Formula & Symmetry & Case & Theory & out-of-plane strain normal to (001) [%] \\
\hline
Ti-Mo-Co-Pt compound TiMoCo3Pt3 & P-4m2, tetragonal & -1.5% (001) biaxial strain & DFT (PBEsol) & 1.525 \\
hafnium niobium oxide Hf3NbO8 & P-4m2, tetragonal & -2.25% (001) biaxial strain & r2SCAN meta-GGA & 1.234 \\
Hf-Sn compound Hf2Sn & I4/mmm, tetragonal & +3% (001) biaxial strain & r2SCAN meta-GGA & -2.098 \\
Ti2MnIr2PdAl2 & P-4m2, tetragonal & +2.4% (001) biaxial strain & r2SCAN meta-GGA & -2.661 \\
V-Ta compound V8Ta & I4/mmm, tetragonal & -0.75% (001) biaxial strain & r2SCAN meta-GGA & 0.782 \\
WPd2Pt & I4/mmm & +3% biaxial strain in the (001) plane & r2SCAN meta-GGA & -3.418 \\
strontium palladium arsenide Sr2Pd4As3 & I-4m2, tetragonal & -0.5% (001) biaxial strain & r2SCAN meta-GGA & 0.494 \\
yttrium osmium platinum silicide Y2OsPt3Si4 & P-4m2, tetragonal & -1.2% (001) biaxial strain & r2SCAN meta-GGA & 1.254 \\
FeSbO4 (iron antimonate) & I4_1md, tetragonal & -1.2% (001) biaxial strain & HSE06 hybrid DFT & 0.865 \\
strontium gold antimonide Sr4Au3Sb & I4/mmm, tetragonal & -1% (001) biaxial strain & r2SCAN meta-GGA & 0.761 \\
Ti-Al compound TiAl2 & I4_1/amd, tetragonal & -0.75% (001) biaxial strain & r2SCAN meta-GGA & 0.421 \\
La3Ni2O6 & I4/mmm & +2.4% biaxial strain in the (001) plane & r2SCAN meta-GGA & -1.525 \\